Computed values

With r2SCAN+rVV10, we obtain for the (101) surface of anatase TiO₂, initially clean, following adsorption of 1.7 HCl nm⁻² (1.16 nm² cell) (remark: from a provisional projection) a mean ICOHP in the starting surface of the oxygen–titanium back bonds that remain intact, surface O subsequently bonded to 1 added H of -5.92 eV and a mean ICOHP of the intact O–Ti back bonds after modification, for surface O bonded to 1 added H of -3.76 eV.